Simulation summary

crystal, space group, system, functional, remark, result
Zr2V3Ru, No. 194, -, r2SCAN+SOC, -, N(E) within ~0.4 eV of E_F 0.958 states/eV per atom
MgMoRh2, No. 123, "neutral V_{Rh}, 32 atoms per supercell", HISS, -, N(E) within ~0.4 eV of E_F 0.504 states/eV per atom
La2MnPt3As4, No. 115, "neutral Pt_{As} (site 3 of 3), 30 atoms per supercell", hybrid DFT (HSE06), not the ground state, N(E) within ~0.4 eV of E_F 0.289 states/eV per atom; spin polarization around the Fermi energy -5.43 %; cell spin magnetic moment 13.77 μB; maximum atom-resolved spin moment 4.350 μB
WZnAl2, No. 119, "neutral Zn_{W}, 36 atoms per supercell", r2SCAN-L, -, N(E) within ~0.4 eV of E_F 0.209 states/eV per atom
Ag5Al6, C2/m, "Ge substituting for Al (next to 2 Ag and 10 Al), 1 in 18", DFT-PBEsol, -, N(E) within ~0.4 eV of E_F 0.292 states/eV per atom
Ti4WAl2C3, No. 160, "neutral Al_{W}, 40 atoms per supercell", DFT-PBEsol, -, N(E) within ~0.4 eV of E_F 0.357 states/eV per atom
CaPtSn, No. 157, "As_{Sn}, 1 out of 9", AM05, -, N(E) within ~0.4 eV of E_F 0.479 states/eV per atom
ordered Ta3.5Nb0.5N3, No. 12, -, vdW-DF-cx, -, N(E) within ~0.4 eV of E_F 0.339 states/eV per atom
TiIrPt2, No. 123, -, WC, -, N(E) within ~0.4 eV of E_F 0.515 states/eV per atom
ordered PdGe0.25Si0.75, No. 6, "Sn_{Si} (site 3 of 3), 1 out of 12", TM, -, N(E) within ~0.4 eV of E_F 0.284 states/eV per atom
La8Ge3Se5, R-3m, "neutral Se vacancy (site 2 of 3), 32-atom cell", hybrid DFT (HSE06), -, N(E) within ~0.4 eV of E_F 0.286 states/eV per atom
SrMg4La5, No. 123, "Y_{La} (8-fold site), 1 out of 20", hybrid DFT (HSE06), -, N(E) within ~0.4 eV of E_F 0.914 states/eV per atom
uranium diboride, No. 191, "neutral C_{i}, 36 atoms per supercell", r2SCAN+D4, -, N(E) within ~0.4 eV of E_F 0.922 states/eV per atom
VNi2Te3, P21/m, "neutral Te-on-Ni antisite (8-fold site), 24-atom cell", r2SCAN+D3(BJ), -, N(E) within ~0.4 eV of E_F 0.592 states/eV per atom
TiCrN2, No. 164, "Sn_{Cr} (site 1 of 2), 1 out of 12", DFT (r2SCAN), not the ground state, N(E) within ~0.4 eV of E_F 0.278 states/eV per atom; spin polarization around the Fermi energy -7.98 %; cell spin magnetic moment 28.95 μB; maximum atom-resolved spin moment 2.634 μB
Sr2NiCuSb2, No. 187, "Fe_{Ni}, 1 out of 4", vdW-DF2, doubtful, N(E) within ~0.4 eV of E_F 0.445 states/eV per atom
FeCo2Ga, No. 225, "Zr_{Ga}, 1 out of 8", DFT-PBEsol, -, N(E) within ~0.4 eV of E_F 0.566 states/eV per atom; spin polarization around the Fermi energy -22.21 %; cell spin magnetic moment 40.42 μB; maximum atom-resolved spin moment 2.827 μB
Mg5Al9, No. 166, -, hybrid DFT (HSE06), -, N(E) within ~0.4 eV of E_F 0.363 states/eV per atom
WMo2Ru5, No. 42, -, GAM, -, N(E) within ~0.4 eV of E_F 0.889 states/eV per atom
TaMoS2Te2, -, "W_{Ta} in a sheet, 1 out of 6", HSEsol, -, N(E) within ~0.4 eV of E_F 0.322 states/eV per atom
ordered SnSSe0.75Te0.25, No. 6, "neutral Li_{i}, 24 atoms per supercell", HSEsol, -, N(E) within ~0.4 eV of E_F 0.146 states/eV per atom
ordered TiTa0.75Nb0.25C2, No. 2, "S_{C} (site 4 of 4), 1 out of 16", SOGGA11, -, N(E) within ~0.4 eV of E_F 0.327 states/eV per atom
Cu2InSeS2, Cc, -, r2SCAN+rVV10, -, N(E) within ~0.4 eV of E_F 0.475 states/eV per atom
Zr2TiAu, No. 123, -, SG4, -, N(E) within ~0.4 eV of E_F 0.926 states/eV per atom
indium monobismuthide, No. 129, -, DFT (LDA), -, N(E) within ~0.4 eV of E_F 0.316 states/eV per atom
La3GaO, No. 12, "neutral V_{O}, 30 atoms per supercell", HISS, -, N(E) within ~0.4 eV of E_F 0.697 states/eV per atom
infinite-layer CaCuO2, -, "Rh_{Cu}, 1 out of 8", SOGGA, -, N(E) within ~0.4 eV of E_F 0.310 states/eV per atom; spin polarization around the Fermi energy -27.27 %; cell spin magnetic moment 1.866 μB; maximum atom-resolved spin moment 0.890 μB
YIrBi, No. 157, "Hf_{Y}, 1 out of 9", r2SCAN+SOC, -, N(E) within ~0.4 eV of E_F 0.431 states/eV per atom
HfPd2Cu, No. 123, -, DFT-PBEsol, -, N(E) within ~0.4 eV of E_F 0.319 states/eV per atom
Fe3PtNi4, P-1, -, HLE17, -, N(E) within ~0.4 eV of E_F 0.717 states/eV per atom; spin polarization around the Fermi energy -66.69 %; maximum atom-resolved spin moment 3.009 μB
Mg2Pt9Ga, P4/mmm, -, WC, -, N(E) within ~0.4 eV of E_F 0.731 states/eV per atom
ordered ScPt5Sb0.5As0.5, No. 139, -, hybrid DFT (HSE06), "doubtful: the average over energy may be far from the value at the Fermi level itself, and can even change the other way", N(E) within ~0.4 eV of E_F 0.147 states/eV per atom